crystal; system; functional; remark; IR band intensity per simulation cell (sum over both field directions parallel to the surface) [km/mol]
α-cristobalite SiO2(101) with 4.9 single silanols per nm²; "band of the Si-O stretch of OH bonded to Si (mixed with the motion of the slab's own bonds; 5 modes per cell) at the reacting site after the step O-HfCl3* + Me2NNH2 → O-HfCl2(NHNMe2)* + HCl (earlier: HfCl4 binds at O-H and loses Cl as HCl), 1.6 nm² cell"; PBEsol; "not checked against measurements; the product may have lower forms; rough, from few k-points"; 260